First-principles data

With vdW-DF3-opt2, we obtain for SrCa2N2 (P-3m1, trigonal) a bulk modulus of 69 GPa. Calculations on Ir2Ge3 (C2/c, monoclinic) with PET-OMat-S (machine-learned potential) yield a lowest optical phonon at the zone centre (negative if imaginary) of 79.87 cm⁻¹.